First-principles data

Co at infinite dilution in trigonal Hf6C2N3 in P-31m, no. 162 was studied in DFT (PBEsol), where its heat of solution of cobalt on the nitrogen sublattice equals 1.59 eV, its heat of solution of cobalt on the nitrogen sublattice at the solubility limit equals 2.53 eV and its ΔV per Co-for-N substitution equals 10.3 Å^3.